DFT results

## monoclinic ordered In0.8Ga0.2As0.8Sb0.2 (Cm)
MACE-MPA-0+D3(BJ) (machine-learned potential) results
remark: without LO-TO splitting
maximum zone-center phonon frequency (no LO-TO splitting): 240 cm⁻¹

## Ta3V2Re6Si (Cmmm)
r2SCAN results
volume per atom: 15.0 A^3/atom

## ScTaAl4 (F-43m), neutral Sc vacancy, 24-atom cell
HSE06 results
D(E) averaged from about 0.4 eV below to about 0.4 eV above E_F: 0.327 states/eV per atom

## monoclinic La6PAs5 (C2/m), (010) surface, slab thickness = 12.9 Å
GAM results
EA: 3.26 eV

## ordered Ba0.75Sr0.25, (001)-cut slab, around 14 Å thick, {110} surface in the parent cubic setting, substitutional Hg on the outermost Ba sites
MS-PBEl results
D(E) averaged from about 0.2 eV below to about 0.2 eV above E_F: 1.259 states/eV per atom

## monoclinic Co2La2O5 (C2/c)
HSE06 results
formation energy from the elements: -2.55 eV per atom

## trigonal GaBAs2 (P3m1), neutral missing arsenic atom (V_As) (next to 1 B and 3 Ga), 36-atom cell, chemical potentials of the pure elements
LDA results
remark: doubtful: it includes the strain energy of another functional's geometry
formation enthalpy: 1.61 eV

## trigonal Cd3S2Te (P3m1), neutral missing sulfur atom (V_S) (site 1 of 2), 24-atom cell, chemical potentials of the pure elements
r2SCAN results
formation enthalpy: 3.04 eV